| Crystal | Symmetry | Case | Method | Remark | Result |
|---|---|---|---|---|---|
| CH2NH2(ads) → CH2NH(ads) + H(ads) on hexagonal MoSi2(10-11) (Si termination) | - | - | RPBE//rev-vdW-DF2 | the surface itself rearranges | forward barrier Ea,fwd, referenced to the adsorbed reactant 0.99 eV |
| the reaction Mo(CH2CHCH2)Cp(CO)2* → Mo(CH2CHCH2)(CO)2* + (Cp)* on Mo(110) precovered with 1.7 CH2CHCH2 per nm² | - | 1.75 nm² cell | harmonic transition-state theory on r²SCAN+rVV10//rev-vdW-DF2 | the same calculation in rev-vdW-DF2 missed its lab check on clean surfaces' barriers; a lower path may have been missed; only an estimate, as no saddle converged; may be too fast, as any rise to the separated fragments isn't counted; DFT didn't follow the whole path | base-10 logarithm of the reaction probability per incident gas molecule at 300 °C, if not blocked by the layer 0.0 |
| unsupported (211) nanosheet comprising 5 cationic layers of antipolar Pbca-HfO2 | - | indexed on a 10.0 × 5.2 × 5.0 Å cell, bare | one-shot HSE06 on r²SCAN+rVV10 orbitals and geometries | not checked against measurements; the k-mesh can miss a band edge | EA (bulk band edge, mean of both faces) 2.25 eV |
| wurtzite AlN with Mg on 4.17% of the cation sites and Ta on 2.08% of the cation sites | - | stress-free, one quasi-random Al45Mg2TaN48 cell | r²SCAN+rVV10 | - | ρ 3.478 g/cc; effective frequency of polar phonons polarized perpendicular to c 666 1/cm; effective frequency of polar phonons polarised along c 603 1/cm |
| atomic H adsorbed on Al-terminated θ-CuAl2(001) precovered with 10.9 F per nm² | - | 1.46 nm² cell | rev-vdW-DF2 | this method missed its lab check on clean surfaces; the surface itself rearranges; the layer has a lower arrangement that the search missed; the search may have missed a lower arrangement of the layer; may include a further rebuilding of the surface | ΔEf (vs. H2(g)) -0.16 eV; change in adsorption energy relative to the clean surface (positive = weaker binding) -0.06 eV |
| SiClN(CH3)2 adsorbed on Si-terminated ZrSi2(021) (axes c < a < b) | - | - | rev-vdW-DF2 | - | net QTAIM charge on the adsorbate -0.22 e; Δφ on adsorption at 0.92 nm² per adsorbate -0.42 eV; highest harmonic vibrational frequency of the adsorbate 3011 1/cm |
| amorphous In-Ga-Zn oxide (In:Ga:Zn = 1:3:6) | - | H atom (neighbours In at 1.72 Å (which has 4 O); nearest O at 2.47 and 2.56 Å) at an O vacancy holding two H (charge 0; as two H on metals; the missing O was bonded to 1 In, 1 Ga and 2 Zn; nearest metals Ga at 1.8 Å, Zn at 1.8 Å, Zn at 2.5 Å, In at 2.9 Å and Zn at 3.5 Å) | LAK on r²SCAN geometries | such values missed their lab check, which had only other elements; a learned potential made the glass; includes a lasting rearrangement of the glass | NQCC C_Q for ²H 0.065 MHz; quadrupole asymmetry parameter η 0.05 |
| As in place of one Nb atom 0.7 Å below the Si-terminated NbSi2(10-12) surface | - | As relaxes off the site | rev-vdW-DF2 | this method missed its lab check on pure metals | energy change on replacing one niobium atom with arsenic drawn from gaseous AsH3 less 3/2 H2, the removed atom going to solid niobium 0.73 eV |
| H2SO4 attack on a Ga(OH)2(H2O)-OGa(OH)2(H2O) cluster representing Ga2O3 with Ga–O bond rupture in aqueous medium | - | 3 further explicit waters, etchant at 1 mol/L, its parts already together, a path on which the metal first binds the new group | LC-ωPBE-D3(BJ)/SMD//B3LYP-D4 | this method missed its lab check; the metal has fewer neighbors than in many solids, so may react far more easily than its film; the metal may hold too few waters; ωB97M-V's barriers on metals are below measured ones; forms with a further bridge, which can be much lower, were left out | Gibbs energy of activation at 25 °C taken as the largest increase from the reactants or any preceding minimum 57.8 kJ mol⁻¹; log10(k_Eyring/s⁻¹) per bond at 25 °C with 1 mol/L pre-associated etchant 2.7 |
| layered hexagonal AlN doped with 25 cat% Sc, held flat | - | clamped to the wurtzite phase's (0001) plane at -3% biaxial strain, one quasi-random Al36Sc12N48 cell | r2SCAN | not checked against measurements | energy above the wurtzite film 534.5 meV per formula unit |
| amorphous-phase InGaZnO4 | - | Ga atom (with a share of the trapped electrons; neighbours O at 1.87, 1.92 and 1.96 Å; nearest metal Zn at 2.35 Å; 2.56 Å from the defect) at interstitial H (charge -1; as a hydroxyl; nearest metals Zn at 2.3 Å, Zn at 2.5 Å, Ga at 2.6 Å, Zn at 2.6 Å and Ga at 2.7 Å) | r2SCAN | a learned potential made the glass; metals trap two of the electrons, and in HSE06 such forms are almost never as stable as charge +1 | number of s electrons gained within the atom's sphere on introducing the defect 0.13 |
| amorphous oxide of In and Zn in the atomic ratio 1:3 | - | Zn atom (bonded to 4 O at 1.89 to 2.08 Å), defect-free, quenched sample 3 | LAK on r²SCAN geometries | such values missed their lab check; a learned potential made the glass | ⁶⁷Zn quadrupole coupling constant (C_Q) 21.2 MHz |
| the reaction CH3CHCHCH* → CH3CCHCH* + H* on Si-terminated PtSi(011) (axes b < a < c) | - | - | harmonic transition-state theory on r²SCAN+rVV10//rev-vdW-DF2 | the same calculation in rev-vdW-DF2 missed its lab check on barriers; the barrier may be too low, as DFT didn't follow the whole path | log10(k1/s⁻¹), forward step, T = 200 °C -0.8; log10(k1/s⁻¹), forward step, T = 300 °C 1.6; log10(k1/s⁻¹), forward step, T = 400 °C 3.3; log10 of the backward rate constant in site⁻¹ s⁻¹ at 300 °C and unit coverages 1.2 |
| α-quartz SiO2 | - | point defect S_O, charge +1, spin 1/2, about C1 symmetry, nucleus: O with 2 Si at 1.59 to 1.63 Å, 2.87 Å from the atom with the most spin | HSE06 | - | ¹⁷O principal hyperfine coupling constant (smallest in magnitude) -1.22 MHz; principal component of A(¹⁷O) with the second-largest magnitude -1.32 MHz; largest-magnitude principal value of the ¹⁷O hyperfine tensor -16.5 MHz; core-polarization contribution to the ¹⁷O isotropic hyperfine coupling constant 3.90 MHz |
| O_i defect in an MIM stack, Pt(111)/a-Al2O3/Pt(111) | - | 1.2 Å from the electrode's outer plane at interface 1, 9.9×10¹³ per cm² | PBEsol | one site in one model; only its sign was checked against measurements | shift of the metal/oxide barrier for electrons (positive toward higher effective work function) 0.06 eV |
| YAl3 | P63/mmc | point defect Y_i | PBEsol | not checked against measurements | E_f,eff (300 °C, stoichiometric composition) 4.63 eV |
| bare tungsten(110) | - | reaction MoCp2H2 → MoH(C5H5)2* + H* (MoCp2H2 = bis(cyclopentadienyl)dihydridomolybdenum) at a full inhibitor layer of (dimethylamino)trimethylsilane (bound by SiMe3(NMe2) → SiC5H14N* + ½ H2; 2.0 per nm²), less one molecule per cell,, 1.48 nm² cell, gas at 10 Pa | transition-state theory on optB88-vdW//r²SCAN+rVV10 | not checked against measurements; assumes that the H is carried off; from a constrained structure, not a true saddle; with estimated vibrations | log10(net TOF / s⁻¹) at 150 °C, without competing reactions 4.2; log10(net TOF / s⁻¹) at 250 °C, without competing reactions 4.2; log10(net TOF / s⁻¹) at 350 °C, without competing reactions 4.1 |
| adlayer of dmpd on Ru(10-15) | - | 1.69 nm² cell, dmpd: 2,4-dimethylpentadienyl | rev-vdW-DF2 | - | work function at a coverage of 2.4 per nm² 3.68 eV; mean net charge per adsorbate from Bader analysis, coverage 2.4 per nm² -0.45 e |
| (100)-oriented 180° domain wall in tetragonal PbTi0.750Zr0.250O3 | - | one random arrangement of 180 sites | HSE06 on r²SCAN+rVV10 geometries | not checked against measurements | σDW 179 mJ/m² |
| one Li adatom on free-standing monolayer 1T-PtSe2 with one Pt vacancy | - | - | HSE06+rVV10 on r²SCAN+rVV10 geometries | the same calculation in r2SCAN+rVV10 missed its lab check; a much deeper state that heals the lattice may be missing; a lower state that displaces an atom of the sheet isn't counted | maximum binding energy over all sites, relative to the free atom (positive = bound) 2.93 eV; energy at the most stable site relative to an adatom on the pristine sheet -0.93 eV |
| amorphous indium gallium zinc oxide with an atomic ratio of In:Ga:Zn = 2:3:1 | - | In atom (with a share of the trapped electrons; neighbours O at 2.12, 2.15, 2.23 and 2.42 Å; nearest metal In at 2.95 Å; 1.82 Å from the defect) at an O vacancy holding one H (charge -1; as H on metal; the missing O was bonded to 2 In, 1 Ga and 1 Zn; nearest metals In at 1.5 Å, In at 1.8 Å, In at 2.6 Å, In at 2.8 Å and Ga at 3.4 Å) | r2SCAN | not checked against measurements; a learned potential made the glass; metals trap two of the electrons, and in HSE06 such forms are almost never as stable as charge +1; without the cell's charged background, about 0.2 eV higher per unit of positive charge; with the core hole its sign may differ | initial-state contribution to the In 1s binding energy shift from the average over In atoms in the defect-free film 0.72 eV; initial-state In 1s core-level binding energy shift relative to the same atom in the defect-free structure 0.52 eV |
| vacancy-compensated Mg-doped wurtzite AlN (Mg on 6.25% of cation sites, vacancies on 2.08% of N sites) | - | stress-free, one quasi-random Al45Mg3N47 cell | r²SCAN+rVV10 | - | static dielectric tensor component ε11 = ε22 at constant strain (3 ∥ c) 7.89; clamped static relative permittivity along the c axis 9.35 |
| AlN | - | interstitial Hf (Hf_i) diffusion, path: the lowest for long-range travel within one plane, charge +2 | r2SCAN | a rival form or path lies close; not checked against measurements | diffusion barrier at -1.5% volume change under isotropic (hydrostatic) strain 2.569 eV; diffusion barrier at +1.5% volume change under isotropic (hydrostatic) strain 2.576 eV; hopping barrier for (001) biaxial strain of -2% 2.729 eV; hopping barrier for (001) biaxial strain of +2% 2.401 eV; minimum hopping barrier among orientations at ε = -1% under uniaxial stress σ ∥ [100] 2.530 eV; minimum hopping barrier among orientations at ε = +1% under uniaxial stress σ ∥ [100] 2.494 eV |
| dissociation of an isolated SiCl3(O2CH) molecule into SiCl2(O2CH) and Cl⁻ upon capture of a free electron | - | - | r²SCAN-D4//ωB97X-D3(BJ) | not checked against measurements | reaction threshold energy from thermochemistry at 0 K 1.05 eV |